cubic MgZn7Se8 (space group No. 216), Zr on the Zn site (Zr_{Zn}), ordered-alloy cell, site 4b, Se coordination number 4, mean interatomic distance to these Se atoms 2.47 Å by r²SCAN -> minimum Zr–Se interatomic distance in charge state +2 2.56 Å, zirconium displacement from the lattice site in the +2 charge state 0.05 Å, minimum Zr–Se interatomic distance in charge state +1 2.63 Å, zirconium displacement from the lattice site in the +1 charge state 0.03 Å, minimum Zr–Se interatomic distance in charge state 0 2.68 Å, zirconium displacement from the lattice site in the 0 charge state 0.01 Å